Relaxed structures from a DFT study of the aqueous equilibrium [Sn(SO4)(OH)2(H2O)3] + HSO4⁻ + H⁺ ⇌ [Sn(HSO4)(SO4)(OH)(H2O)3] + H2O; ligand, in any protonation state: sulfate

They can include metastable forms and fragments. Learned potentials proposed many of the starting structures.

A dissolved species (8 H, 12 O, 2 S and 1 Sn atoms, singlet), relaxed in B3LYP-D4 in a continuum of water:
23
pbc="F F F"
Sn -1.014 -0.108 -0.136
O 0.404 1.353 -0.3
S 1.76 1.442 -1.074
O 1.938 2.836 -1.413
O 2.802 0.961 -0.144
O 1.645 0.552 -2.243
O 0.407 -1.558 0.389
S 1.433 -1.676 1.51
O 2.796 -1.383 0.827
O 1.174 -0.649 2.506
O 1.498 -3.03 1.975
O -1.104 0.603 1.901
O -2.626 -1.233 0.013
O -0.618 -0.67 -2.16
O -2.368 1.449 -0.758
H 2.828 -0.433 0.42
H -1.883 0.297 2.403
H -0.299 0.285 2.39
H -2.394 -2.152 0.233
H -1.3 -0.425 -2.813
H 0.256 -0.248 -2.436
H -2.058 2.371 -0.686
H -3.277 1.416 -0.404

A dissolved species (8 H, 12 O, 2 S and 1 Sn atoms, singlet), relaxed in B3LYP-D4 in a continuum of water:
23
pbc="F F F"
Sn 0.03 -0.002 0.054
O -1.714 -0.885 -0.494
S -2.097 -2.393 -0.204
O -1.064 -3.201 -0.876
O -3.424 -2.573 -0.742
O -2.024 -2.544 1.262
O 0.275 1.039 -1.673
S 0.808 2.527 -1.767
O 0.837 2.847 -3.174
O -0.143 3.339 -0.989
O 2.141 2.51 -1.134
O -0.166 -0.88 1.977
O 1.927 0.694 0.706
O -1.007 1.684 0.829
O 1.057 -1.684 -0.746
H 0.641 -1.255 2.378
H -0.865 -1.613 1.922
H 1.999 0.988 1.634
H 2.214 1.459 0.106
H -0.786 2.498 0.273
H -0.877 1.903 1.771
H 1.834 -2.009 -0.253
H 0.406 -2.448 -0.861

A dissolved species (8 H, 12 O, 2 S and 1 Sn atoms, singlet), relaxed in B3LYP-D4 in a continuum of water:
23
pbc="F F F"
Sn -0.217 0.147 0.26
O 1.356 0.712 -1.034
S 2.428 1.754 -0.731
O 1.632 3.08 -0.491
O 3.101 1.386 0.504
O 3.255 1.966 -1.879
O 0.092 -1.722 -0.676
S -0.991 -2.754 -0.978
O -0.407 -3.944 -1.518
O -1.579 -3.129 0.423
O -2.034 -2.119 -1.766
O 1.379 -0.391 1.613
O -1.538 -0.784 1.46
O -0.356 2.086 0.783
O -1.544 0.517 -1.403
H 0.817 2.873 0.102
H 2.182 0.172 1.463
H -1.718 -2.265 0.962
H 1.165 -0.355 2.564
H -2.361 -0.281 1.586
H -0.448 2.219 1.742
H -1.949 -0.324 -1.734
H -2.264 1.156 -1.249

A dissolved species (8 H, 12 O, 2 S and 1 Sn atoms, singlet), relaxed in B3LYP-D4 in a continuum of water:
23
pbc="F F F"
Sn 0.636 -0.015 -0.872
O -0.149 -1.779 -0.18
S -1.593 -2.186 0.247
O -1.733 -3.591 -0.065
O -2.521 -1.315 -0.498
O -1.686 -1.936 1.702
O -0.249 1.044 0.707
S -0.126 1.037 2.227
O -1.43 0.36 2.719
O 1.012 0.213 2.606
O -0.149 2.379 2.728
O 1.35 1.979 -1.327
O 2.327 -0.367 0.385
O 1.678 -0.71 -2.396
O -1.183 0.361 -1.931
H -1.558 -0.588 2.313
H 1.571 2.159 -2.26
H 0.832 2.737 -0.996
H 3.141 0.13 0.178
H 2.1 -0.202 1.341
H 1.124 -0.789 -3.192
H -1.896 -0.205 -1.49
H -1.498 1.284 -1.944

A dissolved species with 12 outer waters (32 H, 24 O, 2 S and 1 Sn atoms, singlet), relaxed in B3LYP-D4 in a continuum of water:
59
pbc="F F F"
Sn 0.085 -0.244 -0.041
O 0.183 -2.279 0.303
S -0.835 -3.275 0.909
O -0.734 -4.493 0.118
O -2.168 -2.654 0.843
O -0.425 -3.501 2.311
O -0.422 -0.051 2.017
S 0.267 -0.266 3.341
O -0.38 -1.548 3.935
O 1.687 -0.521 3.113
O -0.037 0.796 4.256
O -0.281 1.822 -0.012
O 2.106 -0.01 0.499
O 0.737 -0.387 -1.924
O -1.979 -0.342 -0.408
H -0.385 -2.348 3.279
H -0.442 2.252 -0.914
H 0.323 2.406 0.587
H 2.563 0.852 0.135
H 2.251 -0.088 1.471
H 0.064 -0.744 -2.554
H -2.338 -1.23 -0.165
H -2.269 -0.033 -1.362
O 2.357 -2.612 -2.208
H 1.886 -1.752 -2.101
H 2.904 -2.504 -3.001
O -2.497 0.49 -2.728
H -2.035 -0.219 -3.23
H -1.901 1.272 -2.762
O 3.167 2.06 -0.505
H 2.821 2.841 -0.045
H 2.756 2.086 -1.408
O -0.717 2.675 -2.431
H -0.96 3.598 -2.598
H 0.194 2.549 -2.795
O -3.537 -0.577 2.54
H -3.001 -1.235 2.063
H -3.175 0.289 2.26
O 1.827 1.848 -2.868
H 2.301 1.728 -3.705
H 1.476 0.951 -2.609
O -1.01 3.831 3.191
H -1.346 4.735 3.096
H -1.679 3.258 2.746
O 1.081 3.269 1.579
H 0.372 3.538 2.226
H 1.709 2.737 2.091
O -2.631 2.076 1.769
H -3.382 2.511 1.337
H -1.969 1.952 1.061
O -0.063 -3.937 -2.627
H 0.843 -3.572 -2.495
H -0.362 -4.17 -1.725
O -0.996 -1.614 -3.695
H -0.771 -2.506 -3.316
H -0.646 -1.62 -4.599
O 2.978 -3.026 2.43
H 3.906 -2.874 2.659
H 2.531 -2.193 2.668

A dissolved species with 12 outer waters (32 H, 24 O, 2 S and 1 Sn atoms, singlet), relaxed in B3LYP-D4 in a continuum of water:
59
pbc="F F F"
Sn -0.512 0.744 -0.461
O -2.396 0.006 -0.856
S -2.882 -1.46 -0.629
O -1.995 -2.332 -1.409
O -4.269 -1.504 -1.034
O -2.701 -1.717 0.827
O -0.086 1.257 -2.375
S 0.062 2.642 -3.1
O 0.631 2.299 -4.402
O -1.254 3.254 -3.177
O 1.003 3.44 -2.284
O -0.829 0.046 1.556
O 1.425 1.316 0.232
O -1.337 2.544 0.058
O 0.34 -1.114 -0.938
H 0.012 -0.199 2.037
H -1.458 -0.724 1.547
H 1.707 0.831 1.079
H 1.546 2.273 0.375
H -0.727 3.353 0.194
H -2.19 2.589 0.671
H 0.995 -1.61 -0.255
H -0.375 -1.754 -1.204
O 1.702 -0.253 2.266
H 2.218 -0.177 3.083
H 1.959 -1.095 1.803
O 0.239 4.564 0.095
H 0.642 4.303 -0.766
H 0.962 4.556 0.741
O -4.531 -1.03 2.798
H -4.603 -1.777 3.411
H -3.948 -1.348 2.074
O -3.4 2.645 1.467
H -3.27 2.101 2.297
H -3.58 3.55 1.765
O 2.337 -1.409 -3.054
H 1.595 -1.175 -2.467
H 2.623 -0.554 -3.465
O 3.966 -2.472 -1.16
H 4.698 -1.868 -0.966
H 3.465 -2.047 -1.907
O -1.794 -4.191 1.739
H -2.114 -3.318 1.423
H -2.005 -4.207 2.685
O -2.978 1.078 3.591
H -3.55 0.295 3.387
H -2.078 0.775 3.388
O 3.56 2.437 -1.811
H 3.439 1.809 -1.082
H 2.668 2.834 -1.931
O 1.931 -2.284 0.577
H 2.743 -2.415 0.013
H 1.571 -3.184 0.822
O 3.132 0.971 -4.161
H 2.281 1.41 -4.371
H 3.438 1.454 -3.36
O 0.846 -4.634 1.203
H 1.232 -5.046 1.991
H -0.106 -4.476 1.431
